At the transition-state theory on RPBE with r2SCAN+rVV10's prefactor level, a single Mo adatom on Ir-substituted Cu(100) (Ir in 1/4 of the top layer) (remark: not checked against measurements; the adatom is metastable, as it's lower once it enters or rearranges the surface; functionals disagree on its spin; the added element's arrangement is assumed; the prefactor is assumed, and may be tenfold off) shows a rate constant kex(25 °C) per path for exchange with a surface atom of 5.3e+08 s⁻¹, a rate constant kex(100 °C) per path for exchange with a surface atom of 3.9e+09 s⁻¹ and a rate constant kex(250 °C) per path for exchange with a surface atom of 3.9e+10 s⁻¹.